Simulation summary

Zr in place of one Mo atom 2.1 Å below the Mo(110) surface | rev-vdW-DF2 (remark: this method missed its lab check on pure metals) | substitution energy (Zr taken from solid Zr, Mo returned to solid Mo): -0.18 eV | segregation energy (from the like site 4.4 Å deep, negative if this site is favored): 0.07 eV
amorphous TiO2 surface bearing 4.1 OH groups per nm², reaction O-H* + Hf(NMe2)4 → O-Hf(NMe2)3* + HNMe2 (Hf(NMe2)4 = tetrakis(dimethylamido)hafnium) at a full inhibitor layer of acetylacetone (enol) (bound by Hacac + OH* → C5H7O2* + H2O; 2.0 per nm²), supercell area of 1.46 nm² | r²SCAN+rVV10 (remark: not checked against measurements; one patch of a glass that a learned potential made) | transition-state energy (relative to the separated reactants): -0.57 eV | activation barrier (from the adsorbed state): 0.65 eV | shift of the transition-state energy by the inhibitor (inhibited less uninhibited surface, each at its best site): 1.61 eV | reaction energy (from the separated reactants to the adsorbed products): -2.05 eV | reaction energy (from the separated reactants to the separated products): -1.43 eV
IrCp(CO)2 adsorbed on Al/Ir-terminated IrAl(110) | rev-vdW-DF2 | zero-point energy change on adsorption: 0 eV | net Bader charge on the adsorbate: -0.63 e | work function change on adsorption (one adsorbate per 1.79 nm²): -0.53 eV | highest harmonic wavenumber of the adsorbate: 3161 cm-1
methylated amorphous SiO2 (a model of SiOCH), with 2.8 Si-CH3 and 1.4 OH per nm², carrying the product of O-H* + Ru(cymene)(chd) → O-Ru(cymene)(chd·H)*, reaction Ru(cymene)(chd·H)* + H2 → RuH(cymene)(chd·H)* + H* (with that H on an atom that held the fragment), supercell area of 1.45 nm² | rev-vdW-DF2//r²SCAN+rVV10 (remark: not checked against measurements; a product has no bond to the surface, and might desorb; one patch of a glass that a learned potential made; other bonds change too; the slab may have a lower form) | reaction energy (from the separated reactants to the adsorbed products): -0.59 eV
amorphous multicomponent oxide with In, Ga and Zn cations in a mole ratio of 1:3:2, O atom (neighbours Ga at 1.85 Å (which has 4 O), Ga at 1.86 Å (4 O), In at 2.15 Å (5 O)), defect-free, melt-quenched sample 3, broadened by 1 eV, energy scale aligned to the experimental peak of ZnO | LAK with a full core hole on r²SCAN geometries (remark: not checked against measurements; a learned potential made the glass) | peak cross-section of the O K-edge absorption (1st of 2 peaks): 1.05 Mb | peak cross-section of the O K-edge absorption (2nd of 2 peaks): 0.95 Mb
clean (10-10)-oriented slab of wurtzite ZnO, reaction ZnCl2* + NH3(g) → ZnCl2(NH3)* at a top Zn atom (originally bonded to 3 O), cell area 1.34 nm² | HSE06-D3(BJ)//r²SCAN+rVV10 (remark: not checked against measurements; a state may be metastable) | reaction energy of the ligand's uptake: -1.20 eV
Pt_2/GaAs(110) (clean surface), lowest-energy isomer located, incl. any surface reaction | DFT (PBEsol) (remark: the same calculation in r2SCAN+rVV10 missed its lab check; an atom lies within the surface; it reacts with the surface, and a lower structure may well be missing; the program warned about an electronic state) | binding energy per atom against free atoms (positive if bound): 5.67 eV
α-Al2O3 (space group R-3c, No. 167), Mo on the Al site, charge q = 0, 2S = 3, n_def = 1×10²⁰ cm⁻³, direction-averaged | r²SCAN + T-matrix and Boltzmann transport (remark: this method missed its lab check; leaves out scattering by the defect's spin or reorientation) | lattice thermal conductivity at 300 K (with only the defect's mass change): 31.7 W/(m K) | lattice thermal conductivity at 300 K (with only the defect's force-constant change): 35.9 W/(m K)
gaseous Nb(NtBu)F, name: (tert-butylimido)fluoroniobium | ωB97M-V//ωB97X-D3(BJ) | Nb 4d share of the orbital emptied by vertical ionization: 85 % | F 2p share of the orbital emptied by vertical ionization: 4 % | share of the orbital emptied by vertical ionization that lies outside the free atoms' occupied shells: 7 % | root-mean-square radius of the orbital emptied by vertical ionization: 1.3 Å
CCHC(ads) → CHC(ads) + C(ads) on Co(0001) | harmonic transition-state theory on rev-vdW-DF2 (remark: this method missed its lab check on barriers; the barrier may be too low, as DFT didn't follow the whole path) | log10 of the forward rate constant in s⁻¹ (200 °C): 2.3 | log10 of the forward rate constant in s⁻¹ (300 °C): 4.3 | log10 of the forward rate constant in s⁻¹ (400 °C): 5.7 | log10 of the backward rate constant in s⁻¹ (300 °C, per site at unit coverages): 4.5
an extra Rh atom in amorphous HfSiO4, charge +3, mean over cells' lowest sites | r2SCAN meta-GGA (remark: this method missed its lab check; a learned potential made the glass) | distance from Rh to its nearest atom: 1.96 Å
Si(100)-2×1 with the dangling bond of every dimer atom saturated by one H, etch step (*Si)2(*SiH)SiF + HF(g) + H2O(g) → (*Si)2SiF2 + *SiH2 + H2O(g) (HF breaking the Si-Si dimer bond, with H2O as the proton's relay; doped with As; As in place of a subsurface Si, two bonds from the site), in-plane cell area of 1.18 nm² | r²SCAN+rVV10 (remark: a state is metallic, and so sensitive to the k-mesh; the saddle covers only part of the step) | Si-F distance at the transition state (a bond that the reaction forms): 1.67 Å | O-H distance at the transition state (a bond that the reaction forms): 1.01 Å | Si-H distance at the transition state (a bond that the reaction forms): 2.08 Å | F-H distance at the transition state (a bond that the reaction breaks): 1.53 Å | O-H distance at the transition state (a bond that the reaction breaks): 1.05 Å | Si-Si distance at the transition state (a bond that the reaction breaks): 3.26 Å
wurtzite GaN (space group P63mc), interstitial Ti, charge +3, spin 1/2, about Cs symmetry, nucleus: N with 1 Ti at 1.83 Å and 3 Ga at 1.98 to 2.05 Å, 1.83 Å from the atom with the most spin | HSE06 hybrid DFT | principal ¹⁴N hyperfine value (smallest in size): -2.86 MHz | principal ¹⁴N hyperfine value (middle in size): -4.86 MHz | principal ¹⁴N hyperfine value (largest in size): -5.64 MHz | core-polarization part of the isotropic ¹⁴N hyperfine coupling: 2.17 MHz
gaseous Mg(NH2)(NEtMe), name: amido(ethylmethylamido)magnesium | ωB97X-D3(BJ) | shortest Mg-N distance (center to ligand): 1.891 Å | longest Mg-N distance (center to ligand): 1.902 Å | N-Mg-N angle: 177 degrees
clean (100)-oriented TiN surface, reaction Ru(EtCp)(dmpd) → Ru(EtCp)* + dmpd* (Ru(EtCp)(dmpd) = (2,4-dimethylpentadienyl)(ethylcyclopentadienyl)ruthenium) at a full inhibitor layer of butylphosphonic acid (bound by BuPO3H2 → PC4H10O3* + ½ H2; 5.6 per nm²), less one molecule per cell,, supercell area 1.78 nm², p_gas = 10 Pa | transition-state theory on rev-vdW-DF2//r²SCAN+rVV10 (remark: not checked against measurements; a surface atom is drawn up, over an unknown barrier; from a constrained structure, not a true saddle; its electronic state is in doubt; the final products' energy is unknown; with estimated vibrations) | log10 of the net rate per site in s⁻¹, ignoring competing reactions (150 °C): -93.7 | log10 of the net rate per site in s⁻¹, ignoring competing reactions (250 °C): -76.1 | log10 of the net rate per site in s⁻¹, ignoring competing reactions (350 °C): -64.1
amorphous multicomponent oxide with In, Ga and Zn cations in a mole ratio of 2:1:2, In atom (bonded to 6 O; 3.33 Å from the defect) at interstitial H (charge -1; as a hydroxyl; nearest metals Ga at 2.3 Å, In at 2.4 Å, In at 2.6 Å, Zn at 2.7 Å and In at 2.9 Å) | r2SCAN meta-GGA (remark: such values missed their lab check, which had only other elements; a learned potential made the glass; metals trap two of the electrons, and in HSE06 such forms are almost never as stable as charge +1; the sign means little, as η is near 1) | quadrupole coupling C_Q of ¹¹⁵In: -151 MHz | field-gradient asymmetry η: 0.97
gas-phase reaction BCl2(NEt2) → BHCl2 + EtN=CHMe | ωB97M(2)//PBE0-D3(BJ) (remark: not checked against measurements) | activation enthalpy at 298 K (one step): 248.4 kJ/mol
amorphous Si3N4 with 4.3 NH2 and 4.3 NH per nm², reaction Mo(CO)6 → Mo(CO)5* + CO at a full inhibitor layer of butylamine (bound by BuNH2 → C4H11N*; 1.7 per nm²), 1.16 nm² cell, gas at 10 Pa | transition-state theory on HSE06-D3(BJ)//r²SCAN+rVV10 (remark: not checked against measurements; its edge-sharing tetrahedra may be unusually reactive; one patch of a glass that a learned potential made; the reference layer relaxed to a lower form; the slab has a lower form; with estimated vibrations) | Arrhenius activation energy of the reaction from the adsorbed state (250 °C): 1.07 eV | log10 of the rate constant of the reaction from the adsorbed state in s⁻¹ (250 °C): 2.2 | log10 of the reverse rate constant in s⁻¹ (250 °C): 4.2 | Arrhenius activation energy of desorption of the gaseous product (250 °C): 0.16 eV | log10 of the rate constant of desorption of the gaseous product in s⁻¹ (250 °C): 12.9 | log10 of the reaction probability per collision (250 °C): -9.2
V_O-2H complex in a-InGaZnO with In:Ga:Zn = 1:4:1, site average | DD-PBE0 + transition-state theory with r²SCAN prefactors (remark: a learned potential made the glass; not checked against measurements) | log10 of the lowest-barrier hop's rate per second (charge 0, from two H on metals to one H on metal and a hydroxyl, at 100 °C): -1.3 | log10 of the lowest-barrier hop's rate per second (charge 0, from two H on metals to one H on metal and a hydroxyl, at 250 °C): 2.8 | log10 of the lowest-barrier hop's rate per second (charge 0, from two H on metals to one H on metal and a hydroxyl, at 400 °C): 5.1
GaP (space group F-43m), antiphase boundary on (110), after sliding sideways from the ideal structure, under 3% compressive strain along the plane's normal, counting the work against that constant stress | PBEsol on r²SCAN geometries (remark: not checked against measurements) | fault energy: 509 mJ/m²
wurtzite CoO(0001) with 5.7 bridging OH per nm² (a model of native cobalt oxide), reaction Ru(EtCp)2 → C14H17Ru* + H* (by C-H scission, and then H2O leaves to the gas; Ru(EtCp)2 = bis(ethylcyclopentadienyl)ruthenium) at a full inhibitor layer of aniline (bound by aniline + OH* → C6H6N* + H2O; 3.6 per nm²), less one molecule per cell,, supercell area of 1.40 nm² | r²SCAN+rVV10 (remark: an unconfirmed saddle; the reference layer relaxed to a lower form) | reacting H-O distance at the transition state: 1.21 Å | reacting C-Co distance at the transition state: 2.17 Å | reacting C-H distance at the transition state: 1.45 Å
Ge, substitutional C atom paired with H at an interstitial site, total magnetic moment 1 μB for q = 0 and 0 μB for q = -1, metastable configuration at q = 0 | r2SCAN meta-GGA (remark: it has rearranged away from the named sites; one charge would lose its carrier to a band; depends on the cell's size; this method missed its lab check) | transition level above valence band (0/-1): -0.03 eV | transition level below conduction band (0/-1): 0.48 eV
an O vacancy near the interface of monoclinic HfO2(001) on amorphous SiO2, 0.7 Å into the monoclinic HfO2 from interface 1, at a site bonded to 2 Hf | r2SCAN meta-GGA (remark: one site in one model; the same calculation in HSE06 missed its lab check) | transition level above valence band of monoclinic HfO2 (+2/+1): 3.13 eV | transition level above valence band of monoclinic HfO2 (+1/0): 3.80 eV
gas-phase dissociative electron attachment e⁻ + SiMe(OEt)2 → Si(OEt)2 + CH3⁻ | CCSD(T)//ωB97X-D3(BJ) (remark: not checked against measurements) | thermochemical threshold energy at 0 K: 1.61 eV